DFT results

HSE06 with spin–orbit coupling gives holes in LaTa3O9 (P21/m) a largest ratio of power factor to scattering time at 600 K of 20 ×10¹⁰ W/(m K² s) and a largest ratio of power factor to scattering time at 900 K of 20 ×10¹⁰ W/(m K² s).

HSE06 with spin–orbit coupling predicts that p-type carriers in CaF<sub>4</sub>H<sub>2</sub> (Fddd) (remark: The holes are so heavy that they may hop rather than move in bands, which the calculation assumes) has a largest ratio of power factor to scattering time at room temperature of 11 ×10¹⁰ W/(m K² s), a largest ratio of power factor to scattering time at 600 K of 21 ×10¹⁰ W/(m K² s) and a largest ratio of power factor to scattering time at 900 K of 25 ×10¹⁰ W/(m K² s).

HSE06 with spin–orbit coupling predicts that p-type carriers in As<sub>2</sub>Rb<sub>2</sub>Sn (Ibam) has a maximum power factor divided by relaxation time at room temperature with a Seebeck coefficient magnitude of at least 100 μV/K of 6.1 ×10¹⁰ W/(m K² s).

HSE06 with spin–orbit coupling predicts that p-type carriers in Pd<sub>2</sub>Si<sub>3</sub>Y<sub>3</sub> (Cmcm) has a largest ratio of power factor to scattering time at room temperature of 0.099 ×10¹⁰ W/(m K² s) and a largest ratio of power factor to scattering time at 600 K of 0.69 ×10¹⁰ W/(m K² s).

HSE06 with spin–orbit coupling predicts that holes in La2SnO2S3 (Pnma) has a maximum power factor divided by relaxation time at room temperature with a Seebeck coefficient magnitude of at least 100 μV/K of 3.9 ×10¹⁰ W/(m K² s).

HSE06 with spin–orbit coupling gives holes in BaMg2Si2O7 (C2/c) (remark: The holes are so heavy that they may hop rather than move in bands, which the calculation assumes) a largest ratio of power factor to scattering time at room temperature of 4.5 ×10¹⁰ W/(m K² s).

HSE06 with spin–orbit coupling gives p-type carriers in S<sub>4</sub>Se<sub>2</sub>W<sub>3</sub> (P3m1) a largest ratio of power factor to scattering time at room temperature of 2.7 ×10¹⁰ W/(m K² s), a largest ratio of power factor to scattering time at 600 K of 5.7 ×10¹⁰ W/(m K² s) and a largest ratio of power factor to scattering time at 900 K of 13 ×10¹⁰ W/(m K² s).

r2SCAN with spin–orbit coupling gives p-type carriers in Ba<sub>2</sub>O<sub>7</sub>V<sub>2</sub> (P-1) (remark: The holes are so heavy that they may hop rather than move in bands, which the calculation assumes) a largest ratio of power factor to scattering time at room temperature of 2.3 ×10¹⁰ W/(m K² s) and a largest ratio of power factor to scattering time at 600 K of 2.2 ×10¹⁰ W/(m K² s).

r2SCAN with spin–orbit coupling gives p-type carriers in Bi<sub>10</sub>O<sub>24</sub>Se<sub>3</sub> (C2) (remark: The holes are so heavy that they may hop rather than move in bands, which the calculation assumes) a largest ratio of power factor to scattering time at room temperature of 6.9 ×10¹⁰ W/(m K² s), a largest ratio of power factor to scattering time at 600 K of 8.5 ×10¹⁰ W/(m K² s) and a largest ratio of power factor to scattering time at 900 K of 9.2 ×10¹⁰ W/(m K² s).

HSE06 with spin–orbit coupling gives p-type carriers in MgP<sub>2</sub> (Cmce) a largest ratio of power factor to scattering time at 600 K of 18 ×10¹⁰ W/(m K² s) and a largest ratio of power factor to scattering time at 900 K of 39 ×10¹⁰ W/(m K² s).

HSE06 with spin–orbit coupling gives CB electrons in Ba<sub>2</sub>O<sub>6</sub>SnTi (Fm-3m) a largest ratio of power factor to scattering time at room temperature of 19 ×10¹⁰ W/(m K² s), a largest ratio of power factor to scattering time at 600 K of 45 ×10¹⁰ W/(m K² s) and a largest ratio of power factor to scattering time at 900 K of 61 ×10¹⁰ W/(m K² s).

HSE06 with spin–orbit coupling predicts that p-type carriers in La<sub>2</sub>O<sub>7</sub>Ti<sub>2</sub> (P2<sub>1</sub>) (remark: The holes are so heavy that they may hop rather than move in bands, which the calculation assumes) has a largest ratio of power factor to scattering time at 900 K of 6.5 ×10¹⁰ W/(m K² s).

r2SCAN with spin–orbit coupling predicts that p-type carriers in AuCuSe<sub>3</sub>Te (P2<sub>1</sub>/m) (remark: The undoped crystal's own electrons and holes change the coefficient by 10 μV/K or more up to 10¹⁹ per cm³ at 300 K, up to 10²⁰ at 600 K and up to 10²⁰ at 900 K, and the second set's often at heavier doping and lower temperature too. Those values, of which some even have their sign reversed, hang on the gap, and on giving electrons and holes the same relaxation time. r2SCAN usually makes a gap too narrow. HSE06 gives these bands a gap of 0.37 eV) has a maximum power factor divided by relaxation time at room temperature with a Seebeck coefficient magnitude of at least 100 μV/K of 4.2 ×10¹⁰ W/(m K² s) and a maximum power factor divided by relaxation time at 600 K with a Seebeck coefficient magnitude of at least 100 μV/K of 14 ×10¹⁰ W/(m K² s).

r2SCAN with spin–orbit coupling gives CB electrons in Te<sub>2</sub>W (P-6m2) (remark: The undoped crystal's own electrons and holes change the coefficient by 10 μV/K or more up to 10¹⁹ per cm³ at 900 K, and the second set's often at heavier doping and lower temperature too. Those values hang on the gap, and on giving electrons and holes the same relaxation time. r2SCAN usually makes a gap too narrow. HSE06 gives these bands a gap of 0.97 eV) a largest ratio of power factor to scattering time at room temperature of 26 ×10¹⁰ W/(m K² s), a largest ratio of power factor to scattering time at 600 K of 58 ×10¹⁰ W/(m K² s) and a largest ratio of power factor to scattering time at 900 K of 81 ×10¹⁰ W/(m K² s).

HSE06 with spin–orbit coupling gives p-type carriers in GaLa<sub>2</sub>N<sub>3</sub> (C2/c) a largest ratio of power factor to scattering time at room temperature of 12 ×10¹⁰ W/(m K² s), a largest ratio of power factor to scattering time at 600 K of 28 ×10¹⁰ W/(m K² s) and a largest ratio of power factor to scattering time at 900 K of 36 ×10¹⁰ W/(m K² s).

r2SCAN with spin–orbit coupling predicts that p-type carriers in GeK<sub>4</sub>O<sub>4</sub> (P-1) (remark: The holes are so heavy that they may hop rather than move in bands, which the calculation assumes) has a largest ratio of power factor to scattering time at room temperature of 5.4 ×10¹⁰ W/(m K² s), a largest ratio of power factor to scattering time at 600 K of 5.4 ×10¹⁰ W/(m K² s) and a largest ratio of power factor to scattering time at 900 K of 4.6 ×10¹⁰ W/(m K² s).

r2SCAN with spin–orbit coupling gives electrons in BaBOF3 (P21/c) a largest ratio of power factor to scattering time at room temperature of 5.5 ×10¹⁰ W/(m K² s).

r2SCAN with spin–orbit coupling predicts that p-type carriers in As<sub>2</sub>Ge<sub>3</sub>Se<sub>6</sub> (R-3m) (remark: The undoped crystal's own electrons and holes change the coefficient by 10 μV/K or more up to 10¹⁹ per cm³ at 600 K and up to 10²⁰ at 900 K, and the second set's often at heavier doping and lower temperature too. Those values hang on the gap, and on giving electrons and holes the same relaxation time. r2SCAN usually makes a gap too narrow. HSE06 gives these bands a gap of 0.54 eV) has a largest ratio of power factor to scattering time at room temperature of 22 ×10¹⁰ W/(m K² s), a largest ratio of power factor to scattering time at 600 K of 52 ×10¹⁰ W/(m K² s) and a largest ratio of power factor to scattering time at 900 K of 72 ×10¹⁰ W/(m K² s).

r2SCAN with spin–orbit coupling predicts that CB electrons in GeO<sub>5</sub>Sc<sub>2</sub> (C2/c) has a largest ratio of power factor to scattering time at room temperature of 5.1 ×10¹⁰ W/(m K² s) and a largest ratio of power factor to scattering time at 900 K of 12 ×10¹⁰ W/(m K² s).

r2SCAN with spin–orbit coupling gives p-type carriers in AgAuCl<sub>4</sub> (C2/c) (remark: The undoped crystal's own electrons and holes change the coefficient by 10 μV/K or more up to 10¹⁸ per cm³ at 600 K and up to 10¹⁹ at 900 K, and the second set's often at heavier doping and lower temperature too. Those values, of which some even have their sign reversed, hang on the gap, and on giving electrons and holes the same relaxation time. r2SCAN usually makes a gap too narrow. HSE06 gives these bands a gap of 1.83 eV) a largest ratio of power factor to scattering time at room temperature of 13 ×10¹⁰ W/(m K² s), a largest ratio of power factor to scattering time at 600 K of 20 ×10¹⁰ W/(m K² s) and a largest ratio of power factor to scattering time at 900 K of 22 ×10¹⁰ W/(m K² s).

HSE06 with spin–orbit coupling gives CB electrons in CaO<sub>2</sub> (I4/mmm) a maximum power factor divided by relaxation time at room temperature with a Seebeck coefficient magnitude of at least 100 μV/K of 9.2 ×10¹⁰ W/(m K² s).

HSE06 with spin–orbit coupling predicts that holes in Sr3GeO (Pnma) has a largest ratio of power factor to scattering time at 900 K of 33 ×10¹⁰ W/(m K² s).

r2SCAN with spin–orbit coupling predicts that CB electrons in 2H-CuO<sub>2</sub>Sc has a largest ratio of power factor to scattering time at room temperature of 16 ×10¹⁰ W/(m K² s).

HSE06 with spin–orbit coupling predicts that p-type carriers in Se<sub>4</sub>SnSr<sub>3</sub> (P4/mmm) has a maximum power factor divided by relaxation time at 900 K with a Seebeck coefficient magnitude of at least 100 μV/K of 23 ×10¹⁰ W/(m K² s).

HSE06 with spin–orbit coupling gives p-type carriers in CdIn<sub>4</sub>Sb<sub>4</sub>Se (R3m) a maximum power factor divided by relaxation time at room temperature with a Seebeck coefficient magnitude of at least 100 μV/K of 2.0 ×10¹⁰ W/(m K² s), a maximum power factor divided by relaxation time at 600 K with a Seebeck coefficient magnitude of at least 100 μV/K of 3.4 ×10¹⁰ W/(m K² s) and a maximum power factor divided by relaxation time at 900 K with a Seebeck coefficient magnitude of at least 100 μV/K of 13 ×10¹⁰ W/(m K² s).

HSE06 with spin–orbit coupling gives p-type carriers in HfS<sub>5</sub>Sr<sub>2</sub>Zn (Cmc2<sub>1</sub>) a maximum power factor divided by relaxation time at room temperature with a Seebeck coefficient magnitude of at least 100 μV/K of 6.2 ×10¹⁰ W/(m K² s).

r2SCAN with spin–orbit coupling predicts that p-type carriers in β-GaTe (remark: The undoped crystal's own electrons and holes change the coefficient by 10 μV/K or more up to 10¹⁸ per cm³ at 600 K and up to 10¹⁹ at 900 K, and the second set's often at heavier doping and lower temperature too. Those values hang on the gap, and on giving electrons and holes the same relaxation time. r2SCAN usually makes a gap too narrow. HSE06 gives these bands a gap of 0.78 eV) has a largest ratio of power factor to scattering time at 900 K of 15 ×10¹⁰ W/(m K² s).

HSE06 with spin–orbit coupling gives p-type carriers in GeSeSn<sub>4</sub>Te<sub>4</sub> (R3m) a largest ratio of power factor to scattering time at room temperature of 15 ×10¹⁰ W/(m K² s), a largest ratio of power factor to scattering time at 600 K of 45 ×10¹⁰ W/(m K² s) and a largest ratio of power factor to scattering time at 900 K of 78 ×10¹⁰ W/(m K² s).

HSE06 with spin–orbit coupling predicts that p-type carriers in Ba<sub>3</sub>ScTe<sub>5</sub> (P6<sub>3</sub>/mcm) has a largest ratio of power factor to scattering time at 600 K of 0.053 ×10¹⁰ W/(m K² s) and a largest ratio of power factor to scattering time at 900 K of 0.13 ×10¹⁰ W/(m K² s).

HSE06 with spin–orbit coupling gives holes in SiAs4Te7 (P-3m1) a largest ratio of power factor to scattering time at room temperature of 30 ×10¹⁰ W/(m K² s) and a largest ratio of power factor to scattering time at 600 K of 34 ×10¹⁰ W/(m K² s).

r2SCAN with spin–orbit coupling gives CB electrons in NSSn (P2<sub>1</sub>/c) a largest ratio of power factor to scattering time at 600 K of 59 ×10¹⁰ W/(m K² s) and a largest ratio of power factor to scattering time at 900 K of 100 ×10¹⁰ W/(m K² s).

r2SCAN with spin–orbit coupling predicts that CB electrons in MgSb<sub>4</sub>Te<sub>7</sub> (P-3m1) (remark: The undoped crystal's own electrons and holes change the coefficient by 10 μV/K or more up to 10¹⁸ per cm³ at 300 K, up to 10¹⁹ at 600 K and up to 10¹⁹ at 900 K, and the second set's often at heavier doping and lower temperature too. Those values hang on the gap, and on giving electrons and holes the same relaxation time. r2SCAN can close a real gap. HSE06 gives these bands a gap of 0.12 eV) has a largest ratio of power factor to scattering time at room temperature of 5.8 ×10¹⁰ W/(m K² s) and a largest ratio of power factor to scattering time at 600 K of 19 ×10¹⁰ W/(m K² s).